- Mo diffusion in bulk hcp Ru: RPBE (remark: the same calculation in r2SCAN missed its lab check) relative stability of substitutional Mo (energy above the lowest-energy Mo state there) 0.00 eV, relative energy of the substitutional Mo–vacancy pair on Ru sites, referenced to the most stable Mo state there 2.65 eV